Compound & Space group & Theory & Permittivity at 633 nm (ε1) & Permittivity at 633 nm (ε2) \\
\hline
V4InC2P & P-6m2 & DFT (r2SCAN) & 7.9 & 20 \\
B20 RhSi & - & DFT (r2SCAN) & 13 & 8.9 \\
Zr$_{4}$RhPd$_{3}$ & Pm, #6 & DFT (r2SCAN) & -0.72 & 21 \\
Y$_{3}$Cu$_{8}$Al$_{3}$ & Immm, #71 & DFT (r2SCAN) & -12 & 15 \\
Pd3In2Se2 & R-3m & DFT (r2SCAN) & 2.0 & 12 \\
BaAu$_{6}$Bi$_{2}$ & Immm, #71 & r2SCAN+rVV10 & -2.5 & 24 \\
CaAgO$_{2}$ & C2/m, #12 & DFT (r2SCAN) & 1.3 & 7.2 \\
Pt2NiIn & I4/mmm & DFT (r2SCAN) & -2.8 & 23 \\